Computed values

Ca2NbO3N [Cmc2_1, orthorhombic] by r2SCAN shifted to the HSE06 gap => onset of direct absorption at 1 per μm 4.46 eV, calculated onset above band gap 0.09 eV, onset of direct absorption at 10 per μm 4.53 eV, direct absorption at 589 nm 0.00 per μm, efficiency of an ideal solar cell 0.5 μm thick by direct absorption 0.0 %
Cs2LaLuS4 [P-3m1] by r2SCAN+rVV10 => hole mass (in the ab plane) 2.6 m_e, hole mass (along c) 7.0 m_e